## Gd3 In1 O6 in R-3
r2SCAN meta-GGA results
largest atomic moment: 6.84 μB
magnetisation: 0.00 T
lead of parallel spins over the best other order: -3 meV per magnetic atom

## Ga1 Ta1 V1 in Imma
r2SCAN meta-GGA results
calculated band gap: 0.00 eV

## Al8 Cr4 Sm1 in I4/mmm
r2SCAN meta-GGA results
density: 4.47 g/cm³
energy above competing phases: -1 meV/atom
states at Fermi level: 0.27 per eV per atom

## Cu1 Sb2 Ti5 in I4/mcm
PBEsol+DMFT at 600 K with a fixed double counting, paramagnetic results
paramagnet's gap by DMFT: 0.0 eV
mass enhancement by DMFT: 1.30
electronic heat capacity coefficient γ by DMFT, per formula unit: 26.4 mJ/(mol K²)
largest instantaneous local moment along one axis by DMFT: 1.71 μB
paramagnet's largest lasting local moment along one axis by DMFT: 0.30 μB